Simulation summary

## tetragonal HgCo(SCN)4 [I-4, #82]
r2SCAN meta-GGA results
rms displacement of Hg along c at 298 K: 0.244 Å
u_rms of Hg perpendicular to c at 298 K: 0.170 Å
rms displacement of Co along c at 298 K: 0.209 Å
u_rms of Co perpendicular to c at 298 K: 0.166 Å
rms displacement of C along c at 298 K: 0.203 Å
u_rms of C perpendicular to c at 298 K: 0.172 Å

## tetragonal Cu2S, conduction-band electrons
HSE06+SOC results
thermopower at 300 K for a doping level of 1e+18 cm⁻³: -333 μV K⁻¹
thermopower at 300 K for a doping level of 1e+19 cm⁻³: -154 μV K⁻¹
thermopower at 300 K for a doping level of 1e+20 cm⁻³: -64 μV K⁻¹

## CuInSeS [R3m]
r2SCAN meta-GGA results
rms atomic displacement of copper per Cartesian direction at 298 K: 0.139 Å
rms atomic displacement of indium per Cartesian direction at 298 K: 0.113 Å
rms atomic displacement of selenium per Cartesian direction at 298 K: 0.113 Å
rms atomic displacement of sulfur per Cartesian direction at 298 K: 0.106 Å

## sinoite (Si2ON2), Si antisite on the N site, in the growth regime where the defect forms most readily
r2SCAN with HSE06 band edges results
remark: further charges may be stable
E_form at the VBM (q = +3): 1.14 eV